Calculated properties

| Compound | Case | Theory | Remark | Result |
|---|---|---|---|---|
| amorphous InGaZnO4 quenched at 3 K/ps | O atom (bonded to 2 In and 1 Ga; 3.12 Å from the defect) at an O vacancy holding one H (charge -1; as H on metal; the missing O was bonded to 1 Ga and 2 Zn; nearest metals Ga at 1.8 Å, Zn at 2.0 Å, Zn at 2.7 Å, Ga at 3.0 Å and Ga at 3.3 Å) | r²SCAN | not checked against measurements; a learned potential made the glass; metals trap two of the electrons, and in HSE06 such forms are almost never as stable as charge +1; includes a lasting rearrangement of the glass; without the cell's charged background, about 0.2 eV higher per unit of positive charge; with the core hole its sign may differ | O 1s binding energy shift without final-state effects, relative to the O average in the defect-free film -0.41 eV; O 1s binding energy shift without final-state effects, relative to the same atom in the absence of the defect 0.08 eV |
| gas-phase dissociative electron attachment e⁻ + Si(NMe2)(OMe)3 → Si(OMe)3 + NMe2⁻ | - | B2GP-PLYP-D3(BJ)//ωB97X-D3(BJ) | not checked against measurements | thermochemical threshold Eth(0 K) 3.90 eV |
| dried amorphous SiO2, with strained, exposed Si and 1.4 free OH per nm² | C atom (in C2H6Ga; bonded to 3 H and Ga; one of 2 alike) of reacted GaMe3 (split into C2H6Ga (on O) and CH3 (on Si)), coverage 0.69 per nm² | r²SCAN ΔSCF on r²SCAN+rVV10 geometries | not checked against measurements; one small patch, and a learned potential made the glass; the surface is metastable, as it has a lower form; other products may be lower | C 1s CLS (ref.: C bonded to 3 H and Ga in GaMe3 gas) 0.17 eV; initial-state part of the C 1s shift (relative to C bonded to 3 H and Ga in gaseous GaMe3) 0.96 eV; final-state (screening) part of the C 1s shift (relative to C bonded to 3 H and Ga in gaseous GaMe3) -0.79 eV |
| Na substituting for Li at a (11-20)-oriented 180° domain wall in R3c LiNbO3 | Y-wall geometry, charge state 0, defect at (0.25, 0.25, 0.25) in the paraelectric parent's rhombohedral setting, one defect per 82 Å² of wall area | HSE06 on r²SCAN+rVV10 geometries | not checked against measurements | Ea for the wall step through the defect, easier direction 0.128 eV; barrier to the wall stepping through the defect in the less favourable direction 0.174 eV; overall migration barrier of the domain wall past the defect in the easier direction 0.247 eV; maximum cumulative energy rise as the domain wall passes the defect, harder direction 0.267 eV; activation energy for motion of an equal area of pristine domain wall 0.219 eV |